[r2SCAN meta-GGA] cerium americium oxide (Ce₆Am₄O₁₉) in Cm, #8: sizes of spin moments (with spin-orbit coupling, Am) = 4.84 μB, net spin moment (with spin-orbit coupling) = 21.30 μB per formula unit
[r2SCAN+rVV10] Rb2MnTe2 in Ibam: sizes of spin moments (with spin-orbit coupling, Mn) = 4.31 μB
[r2SCAN meta-GGA] lead ytterbium fluoride (PbYbF₇) in P2₁, #4: sizes of spin moments (with spin-orbit coupling, Yb) = 0.89 μB, net spin moment (with spin-orbit coupling) = 0.91 μB per formula unit
[r2SCAN meta-GGA] thallium cadmium plutonium oxide (Tl₄CdPu₃O₁₂) in Im-3m, #229: sizes of spin moments (with spin-orbit coupling, Pu) = 1.84 μB, net spin moment (with spin-orbit coupling) = 5.64 μB per formula unit
[r2SCAN meta-GGA] Sc4ZnC2Sb in P-6m2: sizes of spin moments (with spin-orbit coupling, Zn) = 0.18 μB, net spin moment (with spin-orbit coupling) = 1.21 μB per formula unit
[r2SCAN+U+rVV10] KTlNiCl6 in P-31c: sizes of spin moments (with spin-orbit coupling, Ni) = 1.69 μB, net spin moment (with spin-orbit coupling) = 2.00 μB per formula unit
[r2SCAN+rVV10] potassium sodium osmium chloride (KNaOsCl₆) in P312, #149: sizes of spin moments (with spin-orbit coupling, Os) = 1.10 μB
[r2SCAN meta-GGA] intermetallic TaFeRh₆ in P4/mmm, #123: sizes of spin moments (with spin-orbit coupling, Fe) = 3.42 μB, sizes of spin moments (with spin-orbit coupling, Rh) = 0.15 μB, net spin moment (with spin-orbit coupling) = 4.02 μB per formula unit
[r2SCAN meta-GGA] intermetallic Cr₂Ir₃Zn in P4/mmm, #123: sizes of spin moments (with spin-orbit coupling, Cr) = 2.42 μB
[r2SCAN+rVV10] manganese rhodium antimonide (MnRhSb₆) in C2/m, #12: sizes of spin moments (with spin-orbit coupling, Mn) = 3.32 μB
[r2SCAN meta-GGA] V5B2Sb in I4/mcm: sizes of spin moments (with spin-orbit coupling, V) = 0.15 μB
[r2SCAN+U] cobalt ruthenium iridium oxide (CoRuIr₂O₈) in Cmmm, #65: sizes of spin moments (with spin-orbit coupling, Co) = 2.43 μB, sizes of spin moments (with spin-orbit coupling, Ru) = 0.81 μB